Computed values

r²SCAN+rVV10 run on Cu4TiTe4 (space group P-43m) finished: density ρ = 6.40 g/cm3, energy above the convex hull of competing phases = 30 meV per atom, cohesion energy = 3.81 eV per atom
r²SCAN+rVV10 run on trigonal ScSiBr (space group P-3m1, No. 164) finished: density ρ = 3.84 g/cm3, cohesion energy = 4.69 eV per atom, D(EF) = 0.215 per eV per atom
r²SCAN+U run on K3MnCrO8 (space group R3m) finished: density ρ = 2.89 g/cm3, energy above the convex hull of competing phases = 44 meV per atom
r²SCAN run on Ga2Al2C3 (space group F-43m) finished: density ρ = 4.72 g/cm3, cohesion energy = 4.94 eV per atom
r²SCAN run on monoclinic Ba5Ta2O10 (space group Pm, No. 6) finished: density ρ = 6.84 g/cm3, cohesion energy = 6.34 eV per atom
r²SCAN run on hexagonal NaSiBO4 (space group P63, No. 173) finished: density ρ = 2.93 g/cm3, energy above the convex hull of competing phases = 23 meV per atom, cohesion energy = 6.03 eV per atom
r²SCAN run on LaYSiI (space group P3m1) finished: density ρ = 5.06 g/cm3, energy above the convex hull of competing phases = 151 meV per atom, cohesion energy = 4.53 eV per atom, D(EF) = 0.62 per eV per atom
r²SCAN run on Ru4AlSi3 (space group R3) finished: density ρ = 8.14 g/cm3, energy above the convex hull of competing phases = 74 meV per atom, cohesion energy = 6.00 eV per atom, D(EF) = 0.32 per eV per atom
r²SCAN run on hexagonal LaRh6Ge4 (space group P-6m2, No. 187) finished: density ρ = 10.04 g/cm3, energy above the convex hull of competing phases = -41 meV per atom, cohesion energy = 5.52 eV per atom, D(EF) = 0.34 per eV per atom
r²SCAN run on monoclinic NaScO2 (space group C2/c, No. 15) finished: density ρ = 3.66 g/cm3, cohesion energy = 5.78 eV per atom
r²SCAN+rVV10 run on cubic BaSrPdBi (space group F-43m, No. 216) finished: density ρ = 7.03 g/cm3, energy above the convex hull of competing phases = 247 meV per atom, cohesion energy = 3.51 eV per atom, D(EF) = 0.30 per eV per atom
r²SCAN+rVV10 run on MgSnI4 (space group P-3m1) finished: density ρ = 4.83 g/cm3, cohesion energy = 2.71 eV per atom
r²SCAN run on orthorhombic Rh2InSi (space group Pmmn, No. 59) finished: density ρ = 8.81 g/cm3, energy above the convex hull of competing phases = 17 meV per atom, cohesion energy = 5.17 eV per atom, D(EF) = 0.30 per eV per atom
r²SCAN run on cubic HfZn (space group Pm-3m, No. 221) finished: density ρ = 11.49 g/cm3, energy above the convex hull of competing phases = 10 meV per atom, cohesion energy = 4.15 eV per atom, D(EF) = 0.23 per eV per atom
r²SCAN run on orthorhombic BaSrMgSi2 (space group Amm2, No. 38) finished: density ρ = 3.59 g/cm3, cohesion energy = 3.45 eV per atom, D(EF) = 0.13 per eV per atom
GGA-PBE run on tetragonal ThGa2 (space group I41/amd, No. 141) finished: density ρ = 9.17 g/cm3, energy above the convex hull of competing phases = -59 meV per atom, cohesion energy = 4.48 eV per atom, D(EF) = 0.16 per eV per atom
r²SCAN+rVV10 run on tetragonal AcPtSi (space group P4/nmm, No. 129) finished: density ρ = 10.59 g/cm3, energy above the convex hull of competing phases = 304 meV per atom, cohesion energy = 5.79 eV per atom, D(EF) = 0.68 per eV per atom
r²SCAN run on n = 2 Ruddlesden–Popper Sr3Ti2O7 finished: density ρ = 5.05 g/cm3, energy above the convex hull of competing phases = -2 meV per atom, cohesion energy = 6.27 eV per atom
r²SCAN+rVV10 run on cubic Sr3SnSe4 (space group I4132, No. 214) finished: density ρ = 4.87 g/cm3, energy above the convex hull of competing phases = 36 meV per atom, cohesion energy = 4.39 eV per atom
r²SCAN run on monoclinic Na2ZrTeO6 (space group P21/c, No. 14) finished: density ρ = 5.04 g/cm3, energy above the convex hull of competing phases = -33 meV per atom, cohesion energy = 4.96 eV per atom
r²SCAN+rVV10 run on ZrGeTe3 (space group R3m) finished: density ρ = 6.16 g/cm3, energy above the convex hull of competing phases = 29 meV per atom, cohesion energy = 4.16 eV per atom, D(EF) = 0.26 per eV per atom
r²SCAN run on RbBa3(N3)Te3 (space group P21/c) finished: density ρ = 4.29 g/cm3, energy above the convex hull of competing phases = 25 meV per atom, cohesion energy = 4.12 eV per atom
r²SCAN run on MgNi2Ge (space group Fm-3m) finished: density ρ = 7.14 g/cm3, energy above the convex hull of competing phases = 115 meV per atom, cohesion energy = 3.97 eV per atom, D(EF) = 0.51 per eV per atom
r²SCAN run on trigonal ThSi2N2 (space group P-3m1, No. 164) finished: density ρ = 6.29 g/cm3, cohesion energy = 6.08 eV per atom